First-principles data

Task: estimate the DFT-r2SCAN result for H on O's site in a stack of amorphous Ta2O5 between TiN(001) electrodes with 5.2 more O per nm² (2.3 Å from the electrode's outer plane at interface 1, at a site bonded to 1 Ta + 1 Ti, 8.6×10¹³ per cm²) (remark: one site in one model; the defect moves or rebonds away from this site).
Answer: number of Bader electrons that the electrode gains from the defect 1.14, length of the H atom's shortest bond, to O 0.970 Å and Bader charge of the H atom 0.58 e

Task: estimate the DFT-HSE06 result for Nb on Hf's site in a stack of amorphous HfO2 between TiN(001) electrodes (2.1 Å from the electrode's outer plane at interface 1, at a site bonded to 1 N + 5 O, 8.6×10¹³ per cm²) (remark: one site in one model).
Answer: number of Bader electrons that the electrode gains from the defect -0.31 and Bader charge of the Nb atom 2.17 e